With HSE, we obtain for Mg7NiO8 [P4/mmm] a density of 4.01 g/cm³ and a decomposition energy (negative if stable) of 1 meV/atom.
With r²SCAN, we obtain for B36Sc8Ti9W [R-3m] an atomic volume of 9 Å³ per atom.